DFT results

hybrid DFT (HSE06) predicts that H_i in the interfacial region of SiO2 on Si(110) (0.0 Å into the Si from interface 2, bonded to 1 O at charge +1, bonded to 1 Si at charge -1) (remark: one site in one model; shallow levels aren't counted; its depth differs with its charge) has a stable charge state at the Si VBM of 1 e and a charge state of lowest formation energy at the Si conduction band minimum of -1 e.